formula & symmetry & system & theory & Bader charge of the Cr atom in charge state +2 [e] & Bader charge of the Cr atom in charge state +1 [e] & Bader charge of the Cr atom in charge state 0 [e] & Bader charge of the Cr atom in charge state -1 [e] & Bader charge of the Cr atom in charge state -2 [e] \\
\hline
orthorhombic Si2CN4 & Aea2 & Cr on the Si site & r²SCAN & 1.95 & 1.91 & 1.84 & 1.69 & 1.39 \\